Simulation summary

## F₃Na₂Rb (space group Immm, #71)
DFT-LDA results
calculated direct band gap: 5.636 eV

## CuMo₃ (space group Cmmm, #65)
GGA-PBEsol results
room-temperature resistivity: 10.1 micro-ohm cm

## Au3In (space group Pmmn), +1.5% biaxial strain in the (001) plane
r2SCAN meta-GGA results
lowest zone-center optical phonon frequency (negative if imaginary): 42.07 cm^-1

## TiAl2 (space group Pmmn)
r2SCAN meta-GGA results
room-temperature resistivity: 21.1 micro-ohm cm

## CsCl-type calcia
r2SCAN meta-GGA results
volumetric mass density: 3.773 g cm⁻³
average nearest-neighbour interatomic distance: 2.521 angstrom
cell parameter a: 2.912 angstrom
minimum distance from Ca to any other atom: 2.521 angstrom
experimental value: CaO (Fm-3m): density = 3.32 g/cm³ (theoretical density)

## As₃Ba (space group P2₁/c, #14)
GGA-PBEsol results
cell volume per atom: 27.7 Å³/atom

## IrNb₂Ru₅ (space group Amm2, #38)
HSE06 hybrid DFT results
calculated band-gap energy: 0.00 eV

## F₆HHfNa (space group P1, #1)
GGA-PBEsol results
Debye temperature from elastic constants: 209.9 K